According to PBE0+SOC, NbIrSi (#216) has a bulk modulus B_0 of 227 GPa.

According to GGA-PBEsol, CdHg4S3Te2 (#8) has a bulk modulus B_0 of 51 GPa.

At the GGA-PBEsol level, MgZn2Se3 (#156) shows a bulk modulus B_0 of 59 GPa.

According to HSE06 hybrid DFT, TaAlSn (#74) has a bulk modulus B_0 of 101 GPa.

According to GGA-PBEsol, Hf4RhAu (#123) has a bulk modulus B_0 of 152 GPa.

At the GGA-PBEsol level, HfCuZn6 (#123) shows a bulk modulus B_0 of 115 GPa.

According to GGA-PBEsol, GaB2P3 (P3m1) has a bulk modulus B_0 of 123 GPa.

At the HSE06+D3(BJ) level, ZrHfSe2Te2 (P2/m) shows a bulk modulus B_0 of 38 GPa.